Simulation summary

YSc₂Sb₃ (I4/mmm, tetragonal) was studied in r2SCAN+SOC, where its D(E) averaged from about 0.2 eV below to about 0.2 eV above EF equals 0.136 states/eV per atom.
Within BEEF-vdW, the (110) ScZrRuCo surface (F4̄3m, cubic) (8.9 Å thick film) (remark: doubtful: it includes the strain energy of another functional's geometry) is found to have a surface energy γ of 1.97 J m-2.
Within LDA (VWN), La₄PtNiPd₂ (Pmm2, orthorhombic) is found to have a D(E) averaged from about 0.4 eV below to about 0.4 eV above EF of 0.779 states/eV per atom.
The point defect Al_Ag× in Ti₂AgAl₃ (P3m1, trigonal) (24-atom supercell) was studied in r2SCAN, where its mean outward NN displacement Δr around the defect equals 0.003 Å and its largest displacement of a host atom equals 0.025 Å.
RhCo₂NiAl₄ (R3̄m, rhombohedral) was studied in PBEsol, where its elastic modulus C13 equals 100.1 GPa, its elastic modulus C33 equals 366.0 GPa, its elastic modulus C44 equals 71.38 GPa, its largest on-site spin moment equals 0.441 Bohr magnetons and its VRH Poisson's ratio equals 0.304.
Within r2SCAN, Ag₂Al (C2/c, monoclinic) is found to have a smallest interatomic separation of 2.792 Å.
ordered TiAuAl₀.₇₅In₀.₂₅ (Imm2, orthorhombic) was studied in r2SCAN (remark: doubtful: the average over energy may be far from the value at the Fermi level itself, and can even change the other way), where its D(E) averaged from about 0.4 eV below to about 0.4 eV above EF equals 0.777 states/eV per atom.
Within PBEsol, the point defect Cr_Al (6-fold site) in theta-aluminium oxide (site fraction 1/12) (remark: doubtful: differences from other cells or methods may come from unequal k-meshes, smearings or other settings) is found to have a largest on-site spin moment of 2.500 Bohr magnetons.
the (001) MnPt₂Zn₈ surface (Immm, orthorhombic) (10.5 Å thick film) was studied in HSE06 (remark: not the ground state; doubtful), where its spin polarization ratio near the Fermi energy equals -20.29 %.
Within PBEsol+DMFT, the point defect Cl_O in Ba₂DyNbO₆ (barium dysprosium niobate) (Fm3̄m, cubic) (8.33% Cl-doped) is found to have a largest long-lived d-shell local moment in the paramagnetic state of 0.803 Bohr magnetons and a largest unscreened (instantaneous) d-shell local moment of 1.501 Bohr magnetons.
Within PET-OMat-S (machine-learned potential), Nb₄Ru₄CN₃ (I4mm, tetragonal) is found to have a Hill-averaged shear modulus GH of 139.6 GPa, a modulus of elasticity (Hill average) of 358.6 GPa, a Γ-point frequency of the computational cell's topmost phonon branch of 627.7 1/cm, a mixing energy relative to NbRuN and NbRuC in the P4/nmm structure of 7.496 meV/atom, a VRH Poisson's ratio of 0.284 and an isotropic aggregate VP of 7.045 km/s.
As₁₄Be₂Te₁₉ (P1, triclinic) (two widely spaced dopants) was studied in r2SCAN+D3(BJ)-ATM+SOC (remark: doubtful: it includes the strain energy of another functional's geometry), where its defect–defect interaction energy (negative if attractive) equals -2.494 eV.
Ag₂PbMnCl₆ (R3̄, rhombohedral) was studied in r2SCAN, where its bulk elastic modulus equals 32 GPa.
Within EAM (force field), the (101) surface of CoPt5 (P4/mmm) (10.6 Å film) is found to have a surface energy γ of 2.56 J m-2.
Within LDA, the (110) YScInAl surface (F4̄3m, cubic) (12.5 Å thick film) (remark: doubtful: it includes the strain energy of another functional's geometry) is found to have a surface energy γ of 1.25 J m-2.
Within r2SCAN+rVV10, N substituting for O (site 2 of 2) in MgIn2GeO6 (R3) (1 in 24) is found to have a net spin magnetic moment per cell of 1 Bohr magnetons and a largest on-site spin moment of 0.670 Bohr magnetons.
The point defect Hᵢ× in NaAcFeH₆ (P3m1, trigonal) (27-atom supercell) was studied in PBEsol, where its net spin magnetic moment per cell equals 0.999 Bohr magnetons and its largest on-site spin moment equals 0.215 Bohr magnetons.
the (110) TiCrMnAl surface (F4̄3m, cubic) (4.2 Å thick film) was studied in rMS-RPBEl (remark: doubtful: it includes the strain energy of another functional's geometry), where its surface energy γ equals 1.99 J m-2.
Within HSE06, Ag₄Al₃ (R3m, rhombohedral) (remark: doubtful) is found to have a D(E) averaged from about 0.4 eV below to about 0.4 eV above EF of 0.215 states/eV per atom.
Within r2SCAN, the (101̄0) Hf₃Ir₂CuAl₃ surface (P6̄2m, hexagonal) (12.4 Å thick film) (remark: doubtful) is found to have a D(E) averaged from about 0.2 eV below to about 0.2 eV above EF of 0.527 states/eV per atom.
Within PET-OMat-S (machine-learned potential), ordered Sr₂Ir₂GaSi₀.₅Ge₀.₅ (I4mm, tetragonal) is found to have a mean atomic volume of 23.8 Å^3/atom.
Within MGGAC, the (100) VNi₂Ga surface (I4/mmm, tetragonal) (7.8 Å thick film) is found to have a D(E) averaged from about 0.2 eV below to about 0.2 eV above EF of 0.923 states/eV per atom.
The point defect H_O (2-fold site) in palmierite-type strontium orthovanadate (site fraction 1/16) was studied in PBEsol (remark: doubtful: the cell's symmetry or starting geometry may have kept it from a lower structure), where its calculated widest band gap in the vicinity of the Fermi level equals 3.226 eV and its calculated HOMO-LUMO energy gap ΔEHL equals 0.000 eV. Measurements on undoped Sr3V2O8 (rhombohedral, R-3m) find an optical gap of 3.85 eV (fundamental absorption boundary, optical absorption).
the (010) cupric molybdate-III surface (9.7 Å thick film) was studied in optB88-vdW (remark: not the ground state; doubtful), where its work function φ equals 6.85 eV.
The point defect Cd_Ga in Ba₂PtPdGa₆ (R3̄m, rhombohedral) (site fraction 1/18) was studied in HSE06, where its D(E) averaged from about 0.4 eV below to about 0.4 eV above EF equals 0.237 states/eV per atom.
Within MS-PBEl, the (101̄1) Pd₂AuSn₄ surface (R3̄m, rhombohedral) (11.2 Å thick film) (remark: doubtful: it includes the strain energy of another functional's geometry) is found to have a surface energy γ of 0.65 J m-2.
The point defect V_Ge× in Cs₂GeAs₂ (Ibam, orthorhombic) (30-atom supercell) was studied in WC (remark: doubtful: the moment doesn't fit the electron count, so bands are partly filled on this k-mesh), where its calculated widest band gap in the vicinity of the Fermi level equals 0.538 eV and its calculated HOMO-LUMO energy gap ΔEHL equals 0.000 eV.
Ca₅As₄P₄ (C2/m, monoclinic) was studied in GW (G₀W₀@PBEsol), where its calculated widest band gap in the vicinity of the Fermi level equals 1.707 eV and its calculated HOMO-LUMO energy gap ΔEHL equals 1.707 eV.
Within PBEsol, the point defect V_Hg× (site 1 of 3) in ordered Hg₀.₃₇₅Zn₀.₆₂₅S₀.₇₅Se₀.₂₅ (P3m1, trigonal) (48-atom supercell, referenced to the pure elements) is found to have an energy of formation of 1.52 eV.
Within LDA, the point defect K_Sr (10-fold site) in Sr₄OCl₆ (strontium oxide chloride) (P6₃mc, hexagonal) (site fraction 1/16) is found to have a net spin magnetic moment per cell of 1 Bohr magnetons and a largest on-site spin moment of 0.696 Bohr magnetons.
The point defect S_P in AsP (R3̄m, rhombohedral) (site fraction 1/26) was studied in rVV10, where its D(E) averaged from about 0.4 eV below to about 0.4 eV above EF equals 0.214 states/eV per atom.
Within mBEEF, Sc₆IrO₁₂ (R3̄, rhombohedral) is found to have a total magnetic moment per atom of 0.16 μ_B/atom.